DFT results

## α-cristobalite SiO₂(101) surface with 4.9 single silanol groups per nm², band of the Si-O stretch of OH bonded to Si (mixed with the motion of the slab's own bonds; the higher in wavenumber of 2 such; one mode per cell) at the reacting site after the step O-HfCl3* + H2O2 → O-HfCl2(OOH)* + HCl (earlier: HfCl4 binds at O-H and loses Cl as HCl), lateral cell size 1.6 nm²
r²SCAN+rVV10 results
remark: such values missed their lab check in r2SCAN+rVV10; the product may have lower forms
harmonic wavenumber: 987 cm-1
harmonic wavenumber after deuteration (H → D): 962 cm-1